Computed values

## atom of hydrogen bound to the silicon-terminated (10-12) face of NbSi2 already covered with 6.5 bromine atoms per square nanometer, 1.53 nm² of surface per periodic cell
rev-vdW-DF2 results
remark: the surface itself rearranges
minimum adsorbate–surface H–Si distance: 1.70 Å
minimum adsorbate–surface H–Nb distance: 1.88 Å